When undoped MgO (rock-salt, Fm-3m) is measured, the band gap is 7.8 eV (approximate). When Hf_Mg in MgO (1 in every 27 substituted) is calculated with HSE06, the theoretical largest energy gap near the Fermi level is 5.909 eV, the theoretical E_LUMO − E_HOMO is 0.000 eV, the total spin moment m_s of the cell is 2 μB and the maximum site-projected spin moment is 1.196 μB. When orthorhombic ordered Sb2Se0.5Te2.5 (100) (space group Imm2, no. 44) (thickness t = 6.5 Å) is calculated with r2SCAN, the workfunction is 4.64 eV. We ran HSE06 on hexagonal Li2Ba2SbBi (space group P-6m2, no. 187) and found that its E_form is -1.05 eV per atom. We ran PBEsol on tetragonal Ba2TaS2Se2 (100) (space group I4/mmm, no. 139) (thickness t = 7.2 Å) and found that its density of states within about 0.2 eV of the Fermi energy is 0.465 states/eV per atom. When cubic Ba2AuSb (110) (space group Fm-3m, no. 225) (thickness t = 11.5 Å) is calculated with HSE06, the specific surface energy is 0.46 J/m^2. When cubic ZrAgPdSn (space group F-43m, no. 216) is calculated with RPA@r²SCAN, the ΔE_mix vs. Fm-3m ZrPd2Sn and Fm-3m ZrAg2Sn is -33.00 meV per atom. We ran PBEsol on Ti_Ta (site 3 of 3) in tetragonal ordered Ta0.75Nb0.25Mo (space group P4/mmm, no. 123) (1 in every 12 substituted) and found that its substitution energy is 0.24 eV. When orthorhombic MnPt5Ni6 (010) (space group Cmmm, no. 65) (thickness t = 11.2 Å) is calculated with r2SCAN, the magnetic moment is 0.91 μ_B/atom.